Computed values

PET-OMat-S (machine-learned potential) gives In3Al2N2P3 (R3m) a volume of 20 Å³/atom.